DFT results

Crystal & Symmetry & Method & Remark & Mixing energy relative to GaN and GaAs in the Fm$\bar{3}$m structure [meV atom⁻¹] \\
\hline
Ga$_4$As$_3$N & Pm$\bar{3}$m & SCAN+rVV10 & doubtful: it includes the strain energy of another functional's geometry & 368.8 \\
Ga$_8$As$_5$N$_3$ & I4/mmm & BLYP & doubtful: it includes the strain energy of another functional's geometry & 349.3 \\